First-principles data

Within r2SCAN+rVV10, As2TeSeI2 (Pm, #6) is found to have a conduction-band mass along the layers of 0.24 m0, an electron density-of-states effective mass of 0.74 m0, an effective conduction band density of states (300 K) of 1.6e+19 per cm³, a gap to the next-higher conduction band of 0.39 eV, a mh of 0.88 m0 and an in-plane hole mass of 0.67 m0. ZnAuCuTi (F-43m, #216) was studied in DFT (r2SCAN), where its ε″ (interband, 3 eV) equals 12 and its ε″ (interband, 5 eV) equals 9.0.